DFT (PBEsol) gives MnNi6Pt5 [Cmmm, #65] a bulk modulus K of 208 GPa.
HSE06 hybrid DFT gives As2Ba4S [Fd-3m, #227] an atomic volume of 44.0 Å³ per atom.
r2SCAN meta-GGA predicts that Cu3NiSeTe3 [R3m, #160] has a mean density of states in a window of roughly ±0.4 eV centred on EF of 0.708 states/eV per atom, a Hill shear modulus of 11.82 GPa, an E_VRH of 31.44 GPa, a ΔH_mix relative to Cu3NiTe4 (P-43m) and Cu3NiSe4 (P-43m) of -5.423 meV per atom, a Poisson's ratio (Voigt–Reuss–Hill average) of 0.330 and an aggregate compressional wave velocity VP of 2.697 km s⁻¹.
r2SCAN meta-GGA gives Sc(Hf) in CoHf3Sb2Zr3 [P-62m, #189] (16.7% Sc) an a-axis lattice constant of 7.746 Å, a c-axis lattice parameter of 3.622 Å, an average nearest-neighbor distance at the 2-coordinate dopant site of 2.613 Å and a relative change in volume per atom of 0.257 %.
MACE-MPA-0 (machine-learned potential) predicts that Ta2TiW3Mo10 [Pmmm] has an atomic volume of 16.1 Å³ per atom.
r2SCAN+SOC gives neutral Va(Pd) (next to 8 Pd and 4 Pt) in Pd3Pt2 [I4/mmm, #139] (25-atom cell) a mean density of states in a window of roughly ±0.4 eV centred on EF of 1.446 states/eV per atom.
HSE06 hybrid DFT predicts that the (110) surface of Y4Au5In [P4/mmm] (5.0 Å film) has an E_vac − EF of 3.41 eV.
DFT (PBEsol) gives the (1 0 0) facet of Ge2HfNi2 [P4/nmm, #129] (3.8 Å film) a surface energy γ of 1.53 J/m².
HSE06 hybrid DFT predicts that the (110) surface of Pd2NiAu [P4/mmm] (7.9 Å film) (remark: doubtful: the cells may be in different spin or electronic states, so their differences needn't come from the stated change) has a magnetic moment of 0.45 Bohr magnetons per atom.
HISS+SOC gives the (11-20) facet of Cs2H6Si [P-3m1, #164] (11.5 Å film) (remark: doubtful: it includes the strain energy of another functional's geometry) a surface energy γ of 0.29 J/m².
r2SCAN meta-GGA predicts that the (010) surface of Cs2TeO2F4 [C2/m] (9.4 Å film) has an ionization potential of 6.37 eV.
SOGGA predicts that the (1 0 0) facet of CrB-type manganese monoboride (7.3 Å film) (remark: doubtful: it includes the strain energy of another functional's geometry) has a surface energy γ of 4.24 J/m².